| Formula | Case | Theory | Remark | Fermi level above the 4H-SiC VBM at which charge states +2 and +1 have equal formation energy [eV] |
|---|---|---|---|---|
| O vacancy with added H and F near the interface of SiO2 on the polar faces of 4H-SiC | 0.9 Å into the amorphous SiO2 from interface 1, the Si face (0001) of 4H-SiC against SiO2 | HISS | one site in one model; a metastable level in HSE06; the same calculation in HSE06 missed its lab check | 2.68 |